Simulation summary

onefold-coordinated O dangling bond (one Si neighbour) near the interface of SiO2 on Si(001), model 2, 3.8 Å into the amorphous SiO2 from interface 2 by r2SCAN (remark: one site in one model; shallow levels aren't counted; its depth differs with its charge) => single stable charge state over the full range of EF in the Si gap -1 e